Task: estimate the HSE06 on r2SCAN geometries result for a Zn atom (bonded to 4 O; to 5 O without the defect; 3.19 Å from the defect) at an O vacancy holding two H (charge 0; as one H on metal and a hydroxyl; the missing O was bonded to 3 In; nearest metals In at 2.0 Å, In at 2.1 Å, In at 2.3 Å, Zn at 3.0 Å and Zn at 3.2 Å) in amorphous InGaZnO4 (remark: such values missed their lab check; a learned potential made the glass; it may ionize in a larger cell; includes a lasting rearrangement of the glass).
Answer: quadrupole coupling C_Q of ⁶⁷Zn 29.3 MHz